crystal & space group & theory & remark & formation energy [eV per atom] \\
\hline
boron monoselenide & Fmm2 & optPBE-vdW & - & -0.14 \\
Ca2PbTe3 & P-3m1 & DFT (PBEsol) & - & -1.20 \\
InO4ScZn & Imma & r2SCAN meta-GGA & - & -2.45 \\
Ag2S3SeY2 & Cm & revTPSS & doubtful: it includes the strain energy of another functional's geometry & -1.31 \\
CdN2Na4 & R-3m & PET-OMAD-S (machine-learned potential) & - & 0.14 \\
B2GaInSb4 & Amm2 & DFT (PBEsol) & - & 0.35 \\
CdZn3Se2Te2 & R3m & r2SCAN meta-GGA & - & -0.63 \\
Al3As2Sb & Cmc21 & r2SCAN meta-GGA & - & -0.48 \\
AlBInSb3 & P3m1 & MACE-MPA-0 (machine-learned potential) & - & 0.23 \\
Ag5Cu & P-3m1 & DFT (PBEsol) & - & 0.05 \\
BrI2PZn3 & Pm & DFT (PBEsol) & - & -0.60 \\
IrPt4 & I4/m & SevenNet-l3i5 (machine-learned potential) & - & 0.01 \\
Co2SiZn2 & P-3m1 & r2SCAN-L & - & -0.13 \\
SSe3TiW & P3m1 & BEEF-vdW & - & -0.72 \\
BaCaSr2Te4 & P2/m & rSCAN & doubtful: it includes the strain energy of another functional's geometry & -1.98 \\
SeSn2Te & Pmmn & DFT (PBEsol) & - & -0.36 \\
CdGeO4Sn & Pmc21 & r2SCAN+rVV10 & - & -1.47 \\
ClF2K & C2/m & r2SCAN meta-GGA & - & -1.82 \\
MgSn2S2Se & I4/mmm & r2SCAN meta-GGA & - & -0.75 \\
Hg5S2SeTe2 & R3m & PET-OMat-S (machine-learned potential) & - & -0.12 \\
Ni4Al3Ge & Im-3m & DFT (PBEsol) & - & -0.56 \\
IrNaSe2 & R-3m & r2SCAN meta-GGA & - & -0.73 \\
BaMgSi3 & I-4m2 & PET-OMAD-S (machine-learned potential) & doubtful: it relaxed to a cell whose proportions differ from the given one's by over 8% & -0.22 \\
Ag2GePSr & I4mm & DFT (PBEsol) & - & -0.46 \\